{"formula": "85%-Al AlGaN with Si doping of 10^18/cm³ at a growth temperature of 1050 °C and a relative chemical potential Δμ(N) of −0.3 eV", "xc": "Our DFT code (r2SCAN, Freysoldt)", "log10 of the free electrons per cm³": 16.49, "supersaturation of the donor [eV]": 0.208}
{"formula": "MgSO3", "sg": "R-3", "xc": "HSE06+D3", "computed least direct gap [eV]": 6.55, "density [g/cm³]": 2.90, "energy above competing phases [meV/atom]": 179}
{"formula": "Ag2BiTaO6", "sg": "R3", "xc": "r2SCAN", "density [g/cm³]": 8.22, "energy above competing phases [meV/atom]": 125, "cohesive energy [eV/atom]": 4.70}
{"formula": "Y2Zr3IrPt2", "sg": "Cmcm, #63", "xc": "r2SCAN", "density [g/cm³]": 10.18, "energy above competing phases [meV/atom]": 65, "cohesive energy [eV/atom]": 6.40, "states at Fermi level [per eV per atom]": 0.95}
{"formula": "SrPt2 (10-11) surface", "sg": "P6/mmm, #191", "xc": "PBE", "surface energy [J/m²]": 1.01}
{"formula": "LaThN2", "sg": "Pmmn, #59", "xc": "r2SCAN", "energy of formation [eV per atom]": -1.69}
{"formula": "Pt2PbSn", "sg": "P-6m2, #187", "xc": "PBEsol", "energy of formation [eV per atom]": -0.38}
{"formula": "Au Σ5(310) GB + Ca", "xc": "Our DFT code (PBE)", "boundary energy [J/m²]": -0.266, "work of separation [J/m²]": 1.76, "segregation energy of the least bound solute [eV]": -1.15, "boundary expansion [Å]": 1.17}
{"formula": "K2NaBiBr6", "sg": "P21/c, #14", "xc": "r2SCAN", "density [g/cm³]": 3.87, "cohesive energy [eV/atom]": 2.82}
{"formula": "Ba2Sc3Rh9", "sg": "Immm", "case": "(001) surface", "xc": "RPBE", "adsorption energy of N by RPBE [eV]": 0.10}
{"formula": "YHS", "sg": "P-6m2, #187", "xc": "r2SCAN+D4", "energy of formation [eV per atom]": -1.82}
{"formula": "GdCuO2", "sg": "R-3m, #166", "xc": "r2SCAN", "volume [Å³ per atom]": 16.0}
{"formula": "Au3Pd overlayer on the Re(0001) substrate at 0 °C", "xc": "RPBE harmonic vibrations", "M-CO stretch of atop CO [cm⁻¹]": 374}
{"formula": "brannerite-type MgV2O6", "sg": "C2/m, #12", "xc": "r2SCAN", "energy of formation [eV per atom]": -2.66, "measured": "formation enthalpy = -2208.3 kJ/mol (298 K)"}
{"formula": "WS2:Nb (20% MoS2, [Nb] = 10^20.46 cm⁻³, growth temperature 1100 °C, anion share 0.92)", "xc": "VASP (PBEsol with hybrid band edges)", "log10 of the holes per cm³": 20.46, "supersaturation [eV]": -0.0798}
{"formula": "GdYAc2O6", "sg": "P21/c", "xc": "r2SCAN", "volume [Å³ per atom]": 16.3}
{"formula": "ScAu (211) surface", "sg": "Pm-3m, #221", "xc": "r2SCAN", "surface energy [J/m²]": 1.31}
{"formula": "tetragonal GeAs (100) surface", "xc": "r2SCAN+rVV10", "work function [eV]": 4.83}
{"formula": "Nd2MgN2Se", "sg": "P63/mmc, #194", "xc": "r2SCAN", "density [g/cm³]": 6.35}
{"formula": "ScCu2", "sg": "I4/mmm", "xc": "r2SCAN", "density [g/cm³]": 6.42, "energy above competing phases [meV/atom]": -5, "cohesive energy [eV/atom]": 4.18, "states at Fermi level [per eV per atom]": 0.36}
{"formula": "berndtite (SnS2)", "sg": "P-3m1, #164", "xc": "optB88-vdW", "net moment [μB per atom]": 0.00}
{"formula": "CaAl2O4", "sg": "P21/m, #11", "xc": "DD-r2SCANH", "computed band gap [eV]": 8.68}
{"formula": "solid solution of 47 mol% GaAs in InAs, Mg-doped at a level of 10^16.1 cm⁻³, grown under hydrogen (10^−1 bar, 750 °C, anion share 0.2) and thermally annealed at 400 °C", "xc": "VASP (PBEsol)", "remark": "in holes, at the solubility limit", "log10 of the doping limit per cm³": 19.62}
{"formula": "BaAg2As2 (103) surface", "sg": "I4/mmm, #139", "xc": "PBE", "surface energy [J/m²]": 0.31}